Compound, Case, Functional, Remark, Bader charge of Ru (ground state) [e], "Bader charge of Ru (with the core hole, counting its charge) [e]"
Ru(0001) with one hcp-bound O atom per four top-layer Ru atoms (2×2 periodicity), "surface Ru atom (bonded to H and 9 Ru, and to As of the adsorbate; 1.1 Å below the adsorbate-free surface's top heavy atom) beside reacted AsH3 (split into As (on Ru) and 3 × H (on Ru)), surface concentration Γ = 0.99 nm⁻²", r²SCAN on r²SCAN+rVV10 geometries, other products may be lower, -0.01, -0.32